First-principles data

non-crystalline GeO2, reaction Ge-O + CH3OH → Ge-OCH3 + H-O of one molecule with one Ge-O bond, representative scissile bond of 1.76 Å, attacked Ge center 4-fold coordinated by O, departing O 2-fold by Ge with a bond angle of 126° by PBE0-D3(BJ) on r2SCAN+rVV10 geometries (remark: the same calculation in r2SCAN+rVV10 missed its lab check on reaction energies; a learned potential made the glass; the attacked bond doesn't fully break) -> energy of reaction from the separated gas molecule and glass, negative when energetically favored 0.49 eV